Calculated properties

r2SCAN+rVV10 gives a surface Si atom (bonded to 3 Co and 3 Si, and to Cl of the adsorbate; level with the adsorbate-free surface's top heavy atom; one of 2 alike) beside intact adsorbed AlCl3 on bare CoSi2(111), ending in a Si-Co-Si trilayer (coverage 0.91 per nm²) a shortest bond length Si-Co of 2.25 Å, a longest bond length Si-Co of 2.28 Å, a shortest bond length Si-Si of 2.57 Å, a longest bond length Si-Si of 2.61 Å and a bond length Si-Cl (to the adsorbate) of 2.34 Å.